Calculated properties

Pt3Ga5Si in C2/c by r2SCAN -> second-order elastic constant C44 26.7 GPa, second-order elastic constant C55 20.3 GPa, second-order elastic constant C66 34.1 GPa, second-order elastic constant C15 3.8 GPa, second-order elastic constant C25 -0.8 GPa, second-order elastic constant C35 -6.1 GPa
Pt1 Rh1 in C2/m by r2SCAN -> L* 92, a* coordinate in CIELAB color space 0.00, b* coordinate in CIELAB colour space 3, CIE 1976 a,b chroma 3